Task: estimate the r2SCAN result for Zr$_2$B [#166].
Answer: surface energy of the easiest face's energetically favored termination at the upper limit of the B chemical potential 1.80 J/m^2

Task: estimate the r2SCAN result for Ta2B [I4/m].
Answer: surface energy of the easiest face's energetically favored termination at the upper limit of the B chemical potential 2.82 J/m^2 and work function of the most stable termination of the lowest-energy surface in the B-rich limit 4.93 eV

Q: What does r2SCAN give for NiRh$_3$B$_3$ [#62] (rich: B)?
A: The surface energy of the easiest face's energetically favored termination at the upper limit of the B chemical potential is 2.06 J/m^2 and the work function of the most stable termination of the lowest-energy surface in the B-rich limit is 4.97 eV.

Task: estimate the r2SCAN result for Ta5B6 [Cmmm].
Answer: surface energy of the easiest face's energetically favored termination at the upper limit of the B chemical potential 2.94 J/m^2 and work function of the most stable termination of the lowest-energy surface in the B-rich limit 4.37 eV

Task: estimate the r2SCAN result for Mo3B2 [P4/mbm].
Answer: surface energy of the easiest face's energetically favored termination at the upper limit of the B chemical potential 2.82 J/m^2 and work function of the most stable termination of the lowest-energy surface in the B-rich limit 4.69 eV

Task: estimate the r2SCAN result for Hf$_3$B$_2$ [#127].
Answer: surface energy of the easiest face's energetically favored termination at the upper limit of the B chemical potential 1.81 J/m^2 and work function of the most stable termination of the lowest-energy surface in the B-rich limit 3.43 eV

Task: estimate the r2SCAN result for Hf$_3$B$_4$ [#71].
Answer: surface energy of the easiest face's energetically favored termination at the upper limit of the B chemical potential 1.95 J/m^2 and work function of the most stable termination of the lowest-energy surface in the B-rich limit 3.51 eV

Task: estimate the r2SCAN result for tungsten tetraboride [#194].
Answer: surface energy of the easiest face's energetically favored termination at the upper limit of the B chemical potential 2.91 J/m^2 and work function of the most stable termination of the lowest-energy surface in the B-rich limit 5.25 eV

Q: What does r2SCAN give for Rh$_7$B$_3$ [#186]?
A: The surface energy of the easiest face's energetically favored termination at the upper limit of the B chemical potential is 2.18 J/m^2 and the work function of the most stable termination of the lowest-energy surface in the B-rich limit is 4.77 eV.